Calculated properties

bare Ru(0001) surface, reaction Ta(NMe2)5 → Ta(NMe2)4* + NMe2* (Ta(NMe2)5 = pentakis(dimethylamido)tantalum) at a full inhibitor layer of aniline (bound by aniline → C6H6N* + ½ H2; 1.9 per nm²), A = 1.57 nm² per cell by r²SCAN+rVV10 => transition-state Bader charge of the reacting Ru atom 0.15 e, transition-state Bader charge of the reacting Ta atom 2.52 e, transition-state Bader charge of the reacting N atom -1.09 e